crystal  space group  system  functional  maximum first-shell bond length around oxygen [Å]  average strain perpendicular to the loading direction [%]
GeSiO4  P2_1  uniaxially strained by +1% along [100]  GGA-PBE  1.768  -0.056